Simulation summary

spin-polarised G₀W₀@r2SCAN+U gives jacobsite (Mn ferrite) (start: r²SCAN+U) a G0W0 quasiparticle energy of the lowest unoccupied d level measured from EC (r2SCAN+U start) of 0.00 eV.